Calculated properties

Task: estimate the HISS result for arsenic at the oxygen position in alpha-quartz silica (P3₂21) (net spin 0 μB at charge +3 and 1 μB at charge +2) (remark: it has rearranged away from the named sites; an unsure charge correction; one vibration describes it poorly; a lower state was found; such values missed their lab check).
Answer: Huang Rhys factor (charge +3, from the geometry of charge +2) 52, effective phonon energy (charge +3, along the +3/+2 configuration coordinate) 30 meV, Huang Rhys factor (charge +2, from the geometry of charge +3) 110, effective phonon energy (charge +2, along the +3/+2 configuration coordinate) 19 meV and emission width at 0 K (electron capture at charge +3) 0.61 eV

Q: What does hybrid DFT (HSE06) give for rhodium at the hafnium position in monoclinic hafnium oxide (P2₁/c) (net spin 1 μB at charge -2 and 0 μB at charge -3, in a metastable form at charge -3) (remark: a lower electronic state was found; one vibration describes it poorly; such values missed their lab check)?
A: The Huang Rhys factor (charge -2, from the geometry of charge -3) is 92, the effective phonon energy (charge -2, along the -2/-3 configuration coordinate) is 20 meV, the Huang Rhys factor (charge -3, from the geometry of charge -2) is 60 and the effective phonon energy (charge -3, along the -2/-3 configuration coordinate) is 27 meV.

Task: estimate the HISS result for the boron–hydrogen complex (B_Si–Hᵢ) in beta-silicon nitride (net spin 0 μB at charge 0 and 1 μB at charge -1, in a metastable form at charge 0) (remark: a lower electronic state was found; one charge is never the lowest (negative U); one vibration describes it poorly; such values missed their lab check).
Answer: Huang Rhys factor (charge 0, from the geometry of charge -1) 17, effective phonon energy (charge 0, along the 0/-1 configuration coordinate) 325 meV and effective phonon energy (charge -1, along the 0/-1 configuration coordinate) 66 meV

Q: What does HISS give for the hydrogen–oxygen complex (Hᵢ–Oᵢ) in IGZO (InGaZnO₄) (P2/m) (with its cations ordered, net spin 1 μB at charge 0 and 0 μB at charge -1) (remark: one charge is never the lowest (negative U); one vibration describes it poorly; such values missed their lab check)?
A: The Huang Rhys factor (charge 0, from the geometry of charge -1) is 59, the effective phonon energy (charge 0, along the 0/-1 configuration coordinate) is 20 meV, the Huang Rhys factor (charge -1, from the geometry of charge 0) is 53 and the effective phonon energy (charge -1, along the 0/-1 configuration coordinate) is 32 meV.